Q: What does ωB97M-V//r2SCAN+rVV10 give for the reaction [CH2O3S]H* + RuO4 → [CH2O3S]ORuO2(OH)* at a full inhibitor layer of methanesulfonic acid (bound by MeSO3H + OH* → CH3SO3* + H2O; 0.7 per nm²) on amorphous SiO2 with a methylated surface, used as a model of SiOCH, having 2.8 Si-CH3 and 1.4 OH per square nanometer (1.45 nm² of surface per supercell) (remark: not checked against measurements; an unconfirmed saddle; its electronic state is in doubt; one patch of a glass that a learned potential made; the slab may have a lower form)?
A: The ΔE_TS (vs. separated reactants) is 1.21 eV and the energy barrier with respect to the adsorbed state is 1.67 eV.

Task: estimate the optB88-vdW//r2SCAN+rVV10 result for the reaction Mo(CO)6 → Mo(CO)5* + CO at a full inhibitor layer of hexafluoroacetylacetone (enol) (bound by Hhfac + OH* → C5HO2F6* + H2O; 2.7 per nm²), less one molecule per cell, on amorphous Al2O3 surface with an OH density of 7.2 nm⁻² (1.11 nm² of surface per supercell) (remark: not checked against measurements; an unconfirmed saddle; one patch of a glass that a learned potential made; the slab has a lower form).
Answer: ΔE_TS (vs. separated reactants) 1.25 eV and energy barrier with respect to the adsorbed state 1.96 eV

Q: What does optB88-vdW//r2SCAN+rVV10 give for the reaction N-H* + HfCl4 → N-HfCl3* + HCl at a full inhibitor layer of hexafluoroacetylacetone (enol) (bound by Hhfac + NH2* → C5HO2F6* + NH3; 1.7 per nm²), less one molecule per cell, on a-Si3N4 surface bearing 4.3 NH2 groups and 4.3 NH groups per nm² (1.16 nm² of surface per supercell) (remark: not checked against measurements; an unconfirmed saddle; its edge-sharing tetrahedra may be unusually reactive; one patch of a glass that a learned potential made; the slab has a lower form)?
A: The ΔE_TS (vs. separated reactants) is -0.51 eV, the energy barrier with respect to the adsorbed state is 1.31 eV and the inhibitor-induced shift in transition-state energy (inhibited minus uninhibited surface, each at its best site) is 0.72 eV.

Q: What does rev-vdW-DF2//r2SCAN+rVV10 give for the reaction [C7H5O]* + HfCl4 → Cl* + [C7H5O]HfCl3* at a full inhibitor layer of benzaldehyde (bound by benzaldehyde → C7H5O* + ½ H2; 2.5 per nm²) on bare Ru(0001) surface (1.57 nm² of surface per supercell) (remark: not checked against measurements; an unconfirmed saddle)?
A: The ΔE_TS (vs. separated reactants) is 0.07 eV and the energy barrier with respect to the adsorbed state is 1.09 eV.

Task: estimate the r2SCAN+rVV10 result for the reaction Hf(OtBu)4 → C16H35HfO4* + H* (by C-H scission; Hf(OtBu)4 = tetrakis(tert-butoxo)hafnium) at a full inhibitor layer of trimethoxy(propyl)silane (bound by Si(nPr)(OMe)3 → SiC5H13O2* + CH2O* + ½ H2; 2.0 per nm²) on bare W(110) surface (1.48 nm² of surface per supercell) (remark: not checked against measurements; an unconfirmed saddle; the inhibitors move aside, over an unknown barrier).
Answer: ΔE_TS (vs. separated reactants) 0.99 eV, energy barrier with respect to the adsorbed state 2.06 eV and inhibitor-induced shift in transition-state energy (inhibited minus uninhibited surface, each at its best site) 3.90 eV